Computed values

At the PBEsol level, ScYCTe in P-6m2, No. 187 (constrained to the YScCSe lattice) (remark: doubtful) shows a resistivity from phonons at 300 K (along c) of 92.61 μΩ cm.